Simulation summary

| Formula | Symmetry | Method | Remark | Heat of formation [eV atom⁻¹] | experiment |
|---|---|---|---|---|---|
| Li8WO6 | R-3, rhombohedral | DFT-PBEsol | - | -1.9 | - |
| PdNi3Ag2Sn2 | Pm, monoclinic | revTPSS | doubtful: it includes the strain energy of another functional's geometry | -0.1 | - |
| Ca2Ni2SiO7 | P-421m | PBE+U | - | -2.3 | - |
| Pd3Ru2PtSi3 | Amm2, orthorhombic | DFT-PBE | doubtful: it includes the strain energy of another functional's geometry | -0.5 | - |
| NaS | P6_3/mmc, hexagonal | revPBE | doubtful: it includes the strain energy of another functional's geometry | -0.2 | Na2S2 (P-62m): formation enthalpy = -412.1 kJ/mol, or -1.068 eV/atom |
| Li3Br2I | I4/mmm, tetragonal | DFT-PBEsol | - | -1.6 | - |
| Sn2SSe3 | P3m1, trigonal | PBEsol+D3(BJ) | doubtful: it relaxed to a cell whose proportions differ from the given one's by over 8% | -0.5 | - |
| Zn2SSe | Ima2, orthorhombic | DFT-PBEsol | doubtful: it includes the strain energy of another functional's geometry | -0.7 | - |
| Sc2YN3 | Immm, orthorhombic | rVV10 | doubtful: it includes the strain energy of another functional's geometry | -1.9 | - |
| Ge3Hf3N8 | Cc | DFT-PBE | doubtful | -0.7 | - |
| LiZnAuSn | F-43m, cubic | DFT-r2SCAN | - | -0.2 | - |
| In6AlN7 | I-4m2 | PET-OMAD-S (machine-learned potential) | - | -0.2 | - |
| GdB5C | P4mm | MACE-MPA-0 (machine-learned potential) | - | -0.4 | - |
| Cd2Hg2ZnTe5 | R3m | DFT-PBEsol | - | -0.3 | - |
| TiNbSe4 | Cmmm | DFT-PBE | - | -0.9 | - |
| Cd2InAl3O8 | Cm, monoclinic | MACE-MPA-0 (machine-learned potential) | - | -2.2 | - |
| Ba2SmPaO6 | Fm-3m | DFT-PBEsol | - | -3.2 | - |
| 3C-SiC | - | DFT-PBE | - | -0.3 | formation enthalpy = -0.338 eV/atom (cubic, beta, 298.15 K) |
| BiVO4 | Cmmm, orthorhombic | DFT-r2SCAN | - | -1.8 | - |
| rutile TaO2 | - | RPBE | - | -2.4 | - |
| Ge4SeTe3 | P4/mmm, tetragonal | DFT-r2SCAN | - | 0.0 | - |
| SnSb7 | R3m | PBE+D3(BJ) | doubtful: it includes the strain energy of another functional's geometry | 0.0 | - |
| Ti2Nb3VN6 | P3m1, trigonal | DFT-PBE | doubtful: it includes the strain energy of another functional's geometry | -1.4 | - |
| Pb3ZnSe4 | R-3m, rhombohedral | DFT-PBEsol | - | -0.5 | - |
| Sr4MgCr3O10 | I-4m2, tetragonal | DFT-PBEsol | - | -2.4 | - |
| Pb8STe7 | Pmmm, orthorhombic | DFT-PBE | doubtful: it includes the strain energy of another functional's geometry | -0.4 | - |
| HfZrTiN3 | P3m1, trigonal | vdW-DF2 | doubtful: it includes the strain energy of another functional's geometry | -1.8 | - |
| Pb2CGe | R3m, rhombohedral | DFT-PBE | doubtful: it includes the strain energy of another functional's geometry | 1.0 | - |
| YHf2Zr | P-6m2 | DFT-PBE | doubtful: it includes the strain energy of another functional's geometry | 0.1 | - |
| orthorhombic Ni2Ge | - | DFT-r2SCAN | doubtful: it includes the strain energy of another functional's geometry | -0.3 | formation enthalpy = -110.1 kJ/mol |
| Pt2Ni2SiGe3 | Pm, monoclinic | DFT-PBE | - | -0.4 | - |
| ScAl3N4 | P3m1 | DFT (LDA) | doubtful: it includes the strain energy of another functional's geometry | -1.7 | - |